DFT results

| crystal | case | theory | remark | result |
|---|---|---|---|---|
| S occupying Si sites at the coincidence-lattice interface of tetragonal WSi2(110) against N-terminated TiN(111) | solute on the most open Si site, one per 0.71 nm², 4:9 cell match, 0.2° rotation, TiN strain 1.2% and 0.4% | DFT-r2SCAN | not checked against measurements; an idealized interface, with no sites tried inside the TiN | segregation energy from a substitutional site in bulk WSi2 (negative if bound) -1.69 eV |
| W-site Mo at the symmetric tilt grain boundary with (112) boundary plane and [1-10] tilt axis in C11b WSi2 | area per solute atom of 0.82 nm² | DFT-r2SCAN | not checked against measurements | segregation energy from a substitutional site in bulk WSi2 (negative if bound) (most stable site) -0.01 eV |
| As substituting for Si at the coincidence interface of tetragonal WSi2(110) with Si-terminated 3C-SiC(111) | substituting on the most compressed Si site, one solute atom per 0.71 nm², matched at 4:9 surface cells, rotated by 0.2°, SiC strained by -1.7% and -2.5% | DFT-r2SCAN | not checked against measurements; an idealized interface, with no sites tried inside the SiC | segregation energy from a substitutional site in bulk WSi2 (negative if bound) -0.64 eV |
| As substituting for Si at the coincidence interface of tetragonal WSi2(110) with Ta-terminated WC-type TaN(0001) | one solute atom per 0.71 nm², matched at 4:9 surface cells, rotated by 0.2°, TaN strained by 3.1% and 2.3% | DFT-PBEsol | not checked against measurements; an idealized interface, with no sites tried inside the TaN | segregation energy from a substitutional site in bulk WSi2 (negative if bound) (most stable site) -0.44 eV |